Formula; Case; Theory; Shortest O_ads–Ta_surf bond distance [Å]
MeOH adsorbed on bare TaC(100); coverage 0.78 per nm², intact; vdW-DF2; 2.39